a-HfYTaOx (Hf:Y:Ta = 59:31:10); r2SCAN+rVV10 (remark: a learned potential made the glass); clamped-ion relative permittivity: 4.23; total static dielectric constant: 19.8
a-SiAlPOx (Si:Al:P = 51:38:11); r2SCAN+rVV10 (remark: a learned potential made the glass); clamped-ion relative permittivity: 2.35; total static dielectric constant: 5.04
a-Si-B-O-N (cation ratio Si:B = 95:5, N/(N+O) = 0.59); r2SCAN+rVV10 (remark: a learned potential made the glass); clamped-ion relative permittivity: 3.37; total static dielectric constant: 7.19
amorphous hafnium silicon oxide (Si/(Hf+Si) = 0.25); r2SCAN+rVV10 (remark: a learned potential made the glass); clamped-ion relative permittivity: 3.77; total static dielectric constant: 14.3
a-HfAlOx (Hf:Al = 64:36); r2SCAN+rVV10 (remark: a learned potential made the glass); clamped-ion relative permittivity: 3.89; total static dielectric constant: 16.7
amorphous Zn66Ga17Ge17 oxide; r2SCAN+rVV10 (remark: a learned potential made the glass); clamped-ion relative permittivity: 3.83; total static dielectric constant: 12.6
a-InAlSnGaOx (In:Al:Sn:Ga = 73:13:8:6); r2SCAN+rVV10 (remark: a learned potential made the glass); clamped-ion relative permittivity: 4.19; total static dielectric constant: 14.8
amorphous Hf48Nb22La20Ti10 oxide; r2SCAN+rVV10 (remark: a learned potential made the glass); clamped-ion relative permittivity: 4.55; total static dielectric constant: 23.9
a-Si-La-Zr-O-N (cation ratio Si:La:Zr = 50:31:19, N/(N+O) = 0.39); r2SCAN+rVV10 (remark: a learned potential made the glass); clamped-ion relative permittivity: 4.18; total static dielectric constant: 16.5
a-Si–Te (44 at.% Si and 56 at.% Te); r2SCAN+rVV10 (remark: a learned potential made the glass); clamped-ion relative permittivity: 9.49; total static dielectric constant: 12.4
amorphous aluminum yttrium oxide (Al0.8Y0.2O1.5); r2SCAN+rVV10 (remark: a learned potential made the glass); clamped-ion relative permittivity: 3.03; total static dielectric constant: 10.1
amorphous zinc tin indium oxide (Zn0.75Sn0.2In0.05O1.225); r2SCAN+rVV10 (remark: a learned potential made the glass); clamped-ion relative permittivity: 4.29; total static dielectric constant: 13.7
a-HfNbSiOx (Hf:Nb:Si = 68:17:15); r2SCAN+rVV10 (remark: a learned potential made the glass); clamped-ion relative permittivity: 4.11; total static dielectric constant: 17.2
amorphous Ta58Bi25Zn9Al8 oxide; r2SCAN+rVV10 (remark: a learned potential made the glass); clamped-ion relative permittivity: 4.45; total static dielectric constant: 23.9
a-LaSiOx (La:Si = 61:39); r2SCAN+rVV10 (remark: a learned potential made the glass); clamped-ion relative permittivity: 3.52; total static dielectric constant: 16.9
a-AlHfOx (Al:Hf = 50:50); r2SCAN+rVV10 (remark: a learned potential made the glass); clamped-ion relative permittivity: 3.71; total static dielectric constant: 13.8